initially bare Mo(110), then modified (added S: 14.3 per nm²), recoil ejection of S from the surface, kick along the outward normal to the S atom, which has 1 S-Mo bond to the surface and is outermost, 0.84 nm² cell at 0 K / RPBE on r2SCAN geometries (remark: the same calculation in r2SCAN missed its lab check on differences between elements' cohesive energies) / frozen-atom removal energy (to take neutral S far away with every atom frozen) 4.46 eV
initially clean MgO(100) in which O is replaced by 2 F, 5.7 per square nanometre, recoil ejection of MgF4 from the surface, kick along the outward normal to the group MgF4 as a whole with ligands that it shared with its neighbours, which has 1 Mg-O and 8 F-Mg bonds to the surface and whose Mg lies 0.16 Å below the highest atom, 1.41 nm² cell at 0 K / r2SCAN meta-GGA (remark: not checked against measurements) / frozen-atom removal energy (to take neutral MgF4 far away with every atom frozen) 17.68 eV